With r²SCAN with independent particles and HSE06's gap, at 589 nm, we obtain for chalcopyrite lithium gallium selenide (gap: HSE06, wavelength: 589, thickness: 500) a refractive index at 589 nm of 2.48 and a birefringence at 589 nm of 0.030.
With r²SCAN+rVV10 with independent particles and HSE06's gap, at 589 nm, we obtain for CdPt(BO$_3$)$_2$ in R$\bar{3}$ (gap: HSE06, wavelength: 589, thickness: 500) a refractive index at 589 nm of 2.16 and a birefringence at 589 nm of 0.225.
Calculations on thallium antimony telluride (TlSbTe$_2$) in R$\bar{3}$m (gap: HSE06, wavelength: 589, thickness: 500) with r²SCAN+rVV10 with independent particles and HSE06's gap, at 589 nm yield a refractive index at 589 nm of 5.91 and a birefringence at 589 nm of 0.098.
With r²SCAN with independent particles and HSE06's gap, at 589 nm, we obtain for Ca4Cd2AsP3 in Cm (gap: HSE06, wavelength: 589, thickness: 500) a refractive index at 589 nm of 3.49 and a birefringence at 589 nm of 0.268.